{"compound": "Ru-site Au in amorphous Ru₅₀Zr₅₀", "system": "site average", "method": "RPBE on r2SCAN geometries", "remark": "the same calculation in r2SCAN missed its lab check; a learned potential made the glass; sites were chosen for an easy hop of the host's atom", "excess activation energy of vacancy-mediated hopping over Ru's own (hop barrier difference less vacancy binding) [eV]": -0.30}
{"compound": "a Si vacancy near the interface of SiO2 on 4H-SiC(11-20)", "system": "3.8 Å into the 4H-SiC from interface 1, at a site bonded to 4 C", "method": "HSE06 hybrid DFT", "remark": "one site in one model", "total spin moment in charge state -2 [μB]": 2, "shortest C-C distance across the vacancy in charge state -2 [Å]": 3.31, "Hirshfeld spin population of the most spin-polarized atom, C, charge state -2 [μB]": 0.54}
{"compound": "fluorinated rutile TiO2(110), with 5.2 terminal F and 5.2 bridging F per nm²", "system": "etch step *TiF + HCl(g) → *TiF-Cl + H (on 1 O) (HCl splitting its H-Cl bond), 1.15 nm² cell", "method": "r2SCAN+rVV10", "remark": "sensitive to the slab's thickness; the surface is metastable, as it has a lower form", "interatomic Ti-Cl distance in the activated complex (bond made by the reaction) [Å]": 2.57, "r(Cl-H) at the TS, bond broken [Å]": 1.46, "minimum possible magnitude of the TS imaginary frequency [cm^-1]": 545}
{"compound": "interfacial Ni at coincident Cu(001)/TiN(001)", "system": "most compressed Cu site substituted (one solute per 0.83 nm²), 13:9 commensurate cells, misorientation 33.7°, TiN strains 1.5% and 1.5%", "method": "r2SCAN meta-GGA", "remark": "not checked against measurements; an idealized interface, with no sites tried inside the TiN", "solute segregation energy, referenced to a substitutional site in bulk Cu (negative values favour segregation) [eV]": 0.12}